DFT results

DFT-r2SCAN gives MnGa4 (Im-3m) a K0 of 89 GPa.
r²SCAN+rVV10 predicts that Hg₂NpO₄ (P1̄, triclinic) has a K0 of 55 GPa.
DFT-r2SCAN predicts that GaTi₆N₄ (Cmcm, orthorhombic) has a K0 of 214 GPa.
r²SCAN+rVV10 gives AlGePo (R-3m) a K0 of 31 GPa.
r²SCAN+rVV10 predicts that Hf₃N₂ (P6₃mc, hexagonal) has a K0 of 222 GPa.
DFT-r2SCAN predicts that BaSiO₃ (P1̄, triclinic) has a K0 of 66 GPa.
r²SCAN+rVV10 gives Cu2HgSnSe2S2 (C2) a K0 of 69 GPa.
DFT-r2SCAN gives Nd₅Ir₃ (P4/ncc, tetragonal) a K0 of 76 GPa.
DFT-PBEsol gives Y₂ZrN₃ (P3̄m1, trigonal) a K0 of 204 GPa.
DFT-r2SCAN predicts that AgCdGaTe₃ (Cm, monoclinic) has a K0 of 43 GPa.
r²SCAN+rVV10 predicts that zinc-blende MgTe has a K0 of 39 GPa.
DFT-PBEsol gives HfTiC₂ (R3̄m, rhombohedral) a K0 of 254 GPa.
DFT-r2SCAN gives Rh3Pt (I4/mmm) a K0 of 281 GPa.
DFT-r2SCAN predicts that PuSi2 (P6/mmm) has a K0 of 100 GPa.
DFT-r2SCAN predicts that SrCaHf7O16 (R3) has a K0 of 196 GPa.
r²SCAN+U gives Fe₁₇O₁₈ (P1̄, triclinic) a K0 of 166 GPa.
r²SCAN+rVV10 predicts that CuMg3Hg12S16 (I-43m) has a K0 of 63 GPa.
r²SCAN+rVV10 predicts that La₇TeI₁₂ (R3̄, rhombohedral) has a K0 of 22 GPa.
DFT-r2SCAN predicts that Zr₇Ta₈CrC₁₆ (P1̄, triclinic) has a K0 of 276 GPa.
r²SCAN+rVV10 predicts that Zn₂BeO₃ (Cc, monoclinic) has a K0 of 172 GPa.
r²SCAN+rVV10 predicts that Rb₂Zn₃S₄ (Ibam, orthorhombic) has a K0 of 36 GPa.
r²SCAN+U predicts that Sr₈Y₃BiCu₈Nb₄O₃₂ (P1, triclinic) has a K0 of 124 GPa.
DFT-r2SCAN predicts that Co₃Ga₂Al₂ (R3̄m, rhombohedral) has a K0 of 134 GPa.
DFT-r2SCAN predicts that Ga₇Sn₈MoF₄₀ (P1̄, triclinic) has a K0 of 25 GPa.
DFT-r2SCAN predicts that Y₃Zr₅N₈ (R3̄m, rhombohedral) has a K0 of 227 GPa.
r²SCAN+rVV10 predicts that tetradymite (Bi14Te13S8) (R-3) has a K0 of 30 GPa.
DFT-r2SCAN gives CaCu₃MnRu₃O₁₂ (R3̄, rhombohedral) a K0 of 235 GPa.
DFT-r2SCAN gives CuPt₇N₁₆ (R3̄, rhombohedral) a K0 of 282 GPa.
DFT-PBEsol predicts that Sc₃Bi₂S (Immm, orthorhombic) has a K0 of 74 GPa.
r²SCAN+rVV10 gives CdAs₄ (P2₁/c, monoclinic) a K0 of 55 GPa.
r²SCAN+rVV10 predicts that Fe₆ZnInN₂ (C2/m, monoclinic) has a K0 of 164 GPa.
DFT-r2SCAN predicts that Sc₆N₅ (C2/m, monoclinic) has a K0 of 175 GPa.